Computed values

According to harmonic transition-state theory on RPBE//rev-vdW-DF2, the reaction CC(O)CHC(CF3)O* → CHC(CF3)O* + CCO* on Ru(0001) has a log10(k1/s⁻¹), forward step, T = 200 °C of 11.8, a log10(k1/s⁻¹), forward step, T = 300 °C of 12.2, a log10(k1/s⁻¹), forward step, T = 400 °C of 12.5 and a log10 of the site-normalized backward rate constant in s⁻¹ at unit coverages, 300 °C of 2.3. At the PBE0-D3(BJ) level, the gas-phase reaction Fe(Me-amd)3 → Fe(Me-amd)2 + Me-amd (Me-amd: N,N'-dimethylacetamidinato) (remark: a ground state's spin is unsure) shows a shortest Fe-N distance to the leaving ligand in the reactant of 2.086 Å, a longest Fe–N distance to the leaving group in the reactant of 2.092 Å, a sum of Wiberg-Mayer bond orders to the leaving ligand of 0.67, a net Bader charge on the leaving group in the reactant of -0.60 e and a non-ZPE-corrected dissociation energy to fragments in their unrelaxed geometries of 283 kJ/mol. According to r²SCAN+rVV10, the reaction aniline → NHPh* + H* (by N-H scission) on pristine (110) surface of RuO2 (supercell area of 1.18 nm²) (remark: r2SCAN+rVV10's magnetism here may be an artefact) has a Bader atomic charge of the Ru atom taking part in the reaction, at the transition state of 1.79 e, a Bader atomic charge of the O atom taking part in the reaction, at the transition state of -1.01 e, a Bader atomic charge of the N atom taking part in the reaction, at the transition state of -1.16 e and a Bader atomic charge of the H atom taking part in the reaction, at the transition state of 0.57 e. At the CCSD(T)//ωB97X-D3(BJ) level, O⁻ production by DEA to gas-phase SnOBr2 with SnBr2 as the neutral fragment (remark: not checked against measurements) shows a thermodynamic threshold energy at 0 K of 1.10 eV.